Simulation summary

tetragonal Ta₂RhB₂ [P4/mbm] by r²SCAN → principal EFG component V_zz at the Ta site 9.44 ×10²¹ V/m², Ta quadrupolar asymmetry parameter η_Q 0.57, absolute value of the nuclear quadrupole coupling constant of tantalum 724 MHz, frequency of the uppermost Ta NQR line 150 MHz, principal EFG component V_zz at the Rh site -9.05 ×10²¹ V/m², Rh quadrupolar asymmetry parameter η_Q 0.00